Computed values

Within r²SCAN+rVV10, the (010) face of SrMgH4 (strontium magnesium hydride) (space group Cmc2_1) (thickness t = 19.9 Å) is found to have an electron affinity of 1.88 eV.

Within r²SCAN+rVV10, the Rh-Pd-Ni compound RhPd4Ni4 (space group I4/mmm) is found to have a density of states N(E) averaged over approximately EF ± 0.2 eV of 0.984 states/eV per atom, a near-EF spin polarization of -74.20 % and a largest atomic spin magnetic moment of 1.104 μB.